{"compound": "PbAlMn", "space_group": "P4/nmm, no. 129", "method": "PBEsol", "isotropic aggregate VP [km s⁻¹]": 4.029, "polycrystalline transverse sound velocity [km s⁻¹]": 2.335, "Debye temperature (elastic) [K]": 293.7}
{"compound": "CoTiSi", "space_group": "F-43m, no. 216", "method": "SevenNet-l3i5 (machine-learned potential)", "isotropic aggregate VP [km s⁻¹]": 6.893, "polycrystalline transverse sound velocity [km s⁻¹]": 2.903, "Debye temperature (elastic) [K]": 403.6}
{"compound": "YSe", "space_group": "F-43m", "method": "PBEsol", "isotropic aggregate VP [km s⁻¹]": 3.818, "polycrystalline transverse sound velocity [km s⁻¹]": 1.221, "Debye temperature (elastic) [K]": 131.3}
{"compound": "Ir7Sn", "space_group": "Fm-3m", "method": "PBEsol", "isotropic aggregate VP [km s⁻¹]": 5.362, "polycrystalline transverse sound velocity [km s⁻¹]": 3.047, "Debye temperature (elastic) [K]": 412.3}
{"compound": "AlCo2Fe2", "space_group": "R-3m, no. 166", "method": "r2SCAN", "isotropic aggregate VP [km s⁻¹]": 6.577, "polycrystalline transverse sound velocity [km s⁻¹]": 3.826, "Debye temperature (elastic) [K]": 557.9}
{"compound": "Ga8IrCu3", "space_group": "Pm-3m, no. 221", "method": "r2SCAN", "isotropic aggregate VP [km s⁻¹]": 4.289, "polycrystalline transverse sound velocity [km s⁻¹]": 2.059, "Debye temperature (elastic) [K]": 272.7}
{"compound": "SrSbAsO6", "space_group": "P-31c, no. 163", "method": "PBEsol", "isotropic aggregate VP [km s⁻¹]": 5.901, "polycrystalline transverse sound velocity [km s⁻¹]": 3.221, "Debye temperature (elastic) [K]": 448.6}
{"compound": "Pt2Mg", "space_group": "Fd-3m, no. 227", "method": "MACE-MPA-0 (machine-learned potential)", "isotropic aggregate VP [km s⁻¹]": 4.068, "polycrystalline transverse sound velocity [km s⁻¹]": 1.980, "Debye temperature (elastic) [K]": 256.2}
{"compound": "Cd2Si", "space_group": "Fm-3m, no. 225", "method": "PET-OMAD-S (machine-learned potential)", "isotropic aggregate VP [km s⁻¹]": 3.596, "polycrystalline transverse sound velocity [km s⁻¹]": 1.520, "Debye temperature (elastic) [K]": 184.1}
{"compound": "C15 W2Hf", "method": "PET-OMAD-S (machine-learned potential)", "isotropic aggregate VP [km s⁻¹]": 4.373, "polycrystalline transverse sound velocity [km s⁻¹]": 2.193, "Debye temperature (elastic) [K]": 279.9}
{"compound": "AlFeRuMn", "space_group": "F-43m, no. 216", "method": "MACE-MPA-0 (machine-learned potential)", "remark": "not the ground state", "isotropic aggregate VP [km s⁻¹]": 6.186, "polycrystalline transverse sound velocity [km s⁻¹]": 3.322, "Debye temperature (elastic) [K]": 471.3}
{"compound": "PbCu7", "space_group": "Fm-3m, no. 225", "method": "SevenNet-0 (machine-learned potential)", "isotropic aggregate VP [km s⁻¹]": 3.810, "polycrystalline transverse sound velocity [km s⁻¹]": 1.668, "Debye temperature (elastic) [K]": 232.6}
{"compound": "Mg4Hf4Cu3AgCd4", "space_group": "P-43m", "method": "PET-MAD-S 1.6 (machine-learned potential)", "isotropic aggregate VP [km s⁻¹]": 4.095, "polycrystalline transverse sound velocity [km s⁻¹]": 2.090, "Debye temperature (elastic) [K]": 264.7}
{"compound": "Fe7Zr4Ge6", "space_group": "Im-3m, no. 229", "method": "MACE-MPA-0 (machine-learned potential)", "isotropic aggregate VP [km s⁻¹]": 5.529, "polycrystalline transverse sound velocity [km s⁻¹]": 3.152, "Debye temperature (elastic) [K]": 424.5}
{"compound": "In3Fe2Mn", "space_group": "P4/mmm, no. 123", "method": "r2SCAN", "remark": "not the ground state; doubtful: it relaxed to a cell whose proportions differ from the given one's by over 8%", "isotropic aggregate VP [km s⁻¹]": 4.197, "polycrystalline transverse sound velocity [km s⁻¹]": 2.332, "Debye temperature (elastic) [K]": 299.0}
{"compound": "TaCoSi", "space_group": "F-43m", "method": "LDA", "isotropic aggregate VP [km s⁻¹]": 6.160, "polycrystalline transverse sound velocity [km s⁻¹]": 3.457, "Debye temperature (elastic) [K]": 473.7}
{"compound": "SnSc4Te3", "space_group": "Pm-3m, no. 221", "system": "on the lattice of Sc4GeTe3", "method": "MACE-MPA-0 (machine-learned potential)", "isotropic aggregate VP [km s⁻¹]": 4.588, "polycrystalline transverse sound velocity [km s⁻¹]": 2.591, "Debye temperature (elastic) [K]": 295.6}
{"compound": "SnFe2Zr", "space_group": "Fm-3m, no. 225", "method": "PET-OMat-S (machine-learned potential)", "isotropic aggregate VP [km s⁻¹]": 5.628, "polycrystalline transverse sound velocity [km s⁻¹]": 3.318, "Debye temperature (elastic) [K]": 442.0}
{"compound": "B2 RhMn", "method": "PET-OMat-S (machine-learned potential)", "isotropic aggregate VP [km s⁻¹]": 5.239, "polycrystalline transverse sound velocity [km s⁻¹]": 3.007, "Debye temperature (elastic) [K]": 413.5}
{"compound": "AlMn2WB4", "space_group": "Pmmm, no. 47", "method": "PBEsol", "isotropic aggregate VP [km s⁻¹]": 7.394, "polycrystalline transverse sound velocity [km s⁻¹]": 4.381, "Debye temperature (elastic) [K]": 693.6}
{"compound": "ordered Sc0.25Ga0.5Al0.25N", "space_group": "Pmm2, no. 25", "method": "PBEsol", "isotropic aggregate VP [km s⁻¹]": 7.659, "polycrystalline transverse sound velocity [km s⁻¹]": 3.992, "Debye temperature (elastic) [K]": 583.9}
{"compound": "HfSTe", "space_group": "F-43m, no. 216", "method": "PET-OMat-S (machine-learned potential)", "isotropic aggregate VP [km s⁻¹]": 3.006, "polycrystalline transverse sound velocity [km s⁻¹]": 1.642, "Debye temperature (elastic) [K]": 179.1}
{"compound": "IrFeMoGe", "space_group": "F-43m, no. 216", "method": "PET-OMat-S (machine-learned potential)", "remark": "not the ground state", "isotropic aggregate VP [km s⁻¹]": 4.814, "polycrystalline transverse sound velocity [km s⁻¹]": 2.383, "Debye temperature (elastic) [K]": 330.1}
{"compound": "Zr2Mn6B", "space_group": "Fm-3m", "method": "SevenNet-0 (machine-learned potential)", "isotropic aggregate VP [km s⁻¹]": 5.415, "polycrystalline transverse sound velocity [km s⁻¹]": 2.331, "Debye temperature (elastic) [K]": 332.8}
{"compound": "beryllium peroxide", "space_group": "Pa-3, no. 205", "method": "MACE-MPA-0 (machine-learned potential)", "isotropic aggregate VP [km s⁻¹]": 9.070, "polycrystalline transverse sound velocity [km s⁻¹]": 4.081, "Debye temperature (elastic) [K]": 709.0}
{"compound": "MnUBa2O6", "space_group": "Fm-3m, no. 225", "method": "SOGGA11", "remark": "doubtful: the cell is unstable against strain in DFT", "isotropic aggregate VP [km s⁻¹]": 4.204, "polycrystalline transverse sound velocity [km s⁻¹]": 2.310, "Debye temperature (elastic) [K]": 306.3}
{"compound": "HgBaNaSb", "space_group": "F-43m, no. 216", "method": "PET-OMat-S+D3(BJ) (machine-learned potential)", "isotropic aggregate VP [km s⁻¹]": 2.662, "polycrystalline transverse sound velocity [km s⁻¹]": 1.393, "Debye temperature (elastic) [K]": 146.8}
{"compound": "IrCr3N", "space_group": "Pm-3m, no. 221", "method": "r2SCAN", "remark": "doubtful", "isotropic aggregate VP [km s⁻¹]": 5.429, "polycrystalline transverse sound velocity [km s⁻¹]": 3.050, "Debye temperature (elastic) [K]": 446.6}
{"compound": "FeKO3", "space_group": "Pm-3m, no. 221", "system": "on the lattice of KOsO3", "method": "PET-OMat-S (machine-learned potential)", "isotropic aggregate VP [km s⁻¹]": 6.618, "polycrystalline transverse sound velocity [km s⁻¹]": 3.925, "Debye temperature (elastic) [K]": 563.3}
{"compound": "Ir3CuRh4Mn4Si4", "space_group": "P-43m, no. 215", "method": "MACE-MPA-0 (machine-learned potential)", "isotropic aggregate VP [km s⁻¹]": 4.879, "polycrystalline transverse sound velocity [km s⁻¹]": 1.786, "Debye temperature (elastic) [K]": 254.5}
{"compound": "Co2MnCrZr2", "space_group": "Cmcm, no. 63", "method": "PBEsol", "remark": "doubtful", "isotropic aggregate VP [km s⁻¹]": 5.820, "polycrystalline transverse sound velocity [km s⁻¹]": 2.976, "Debye temperature (elastic) [K]": 414.1}
{"compound": "Au3AgNi2Cr2", "space_group": "Fmmm, no. 69", "method": "r2SCAN", "isotropic aggregate VP [km s⁻¹]": 4.019, "polycrystalline transverse sound velocity [km s⁻¹]": 1.896, "Debye temperature (elastic) [K]": 257.5}